First-principles data

r2SCAN meta-GGA run on UCdO4 (space group Cmmm), +1.6% uniaxial strain along [001] (remark: without LO-TO splitting) finished: highest optical phonon frequency at Γ = 721 1/cm
CAM-B3LYP run on potassium barium antimonide KBaSb (space group F-43m, cubic) (remark: without LO-TO splitting) finished: highest optical phonon frequency at Γ = 117 1/cm